Formula & Space group & System & Method & Remark & Result \\
\hline
orthorhombic Ni$_{3}$Sb & - & with the a axis shorter than b & LAK & not checked against measurements & product ρλ of resistivity and mean free path (constant mean free path, along a) 6.81 ×10⁻¹⁶ Ω m²; product ρλ of resistivity and mean free path (constant mean free path, along b) 11.3 ×10⁻¹⁶ Ω m²; product ρλ of resistivity and mean free path (constant mean free path, along c) 8.69 ×10⁻¹⁶ Ω m²; product ρλ of resistivity and mean free path (constant mean free path, averaged over directions) 8.56 ×10⁻¹⁶ Ω m² \\
Cu$_{4}$Zr$_{3}$Si$_{4}$ & Immm, No. 71 & r2SCAN structure, axes a < b < c & LAK & - & product ρλ of resistivity and mean free path (constant mean free path, along a) 23.2 ×10⁻¹⁶ Ω m²; product ρλ of resistivity and mean free path (constant mean free path, along b) 14.1 ×10⁻¹⁶ Ω m²; product ρλ of resistivity and mean free path (constant mean free path, along c) 20.2 ×10⁻¹⁶ Ω m²; product ρλ of resistivity and mean free path (constant mean free path, from the conductivity's mean over directions) 18.4 ×10⁻¹⁶ Ω m² \\
nisbite (NiSb$_{2}$) & - & r2SCAN structure, axes c < a < b & HSE06 & - & product ρλ of resistivity and mean free path (constant mean free path, along a) 14.8 ×10⁻¹⁶ Ω m²; product ρλ of resistivity and mean free path (constant mean free path, along b) 17.0 ×10⁻¹⁶ Ω m²; product ρλ of resistivity and mean free path (constant mean free path, along c) 13.1 ×10⁻¹⁶ Ω m²; product ρλ of resistivity and mean free path (constant mean free path, from the conductivity's mean over directions) 14.8 ×10⁻¹⁶ Ω m² \\
Cu$_{2}$HfP$_{2}$ & P$\bar{3}$m1, No. 164 & r2SCAN structure & r2SCAN with spin–orbit coupling & - & product ρλ of resistivity and mean free path (constant mean free path, along a) 54.9 ×10⁻¹⁶ Ω m²; product ρλ of resistivity and mean free path (constant mean free path, along c) 37.7 ×10⁻¹⁶ Ω m²; product ρλ of resistivity and mean free path (constant mean free path, from the conductivity's mean over directions) 47.6 ×10⁻¹⁶ Ω m² \\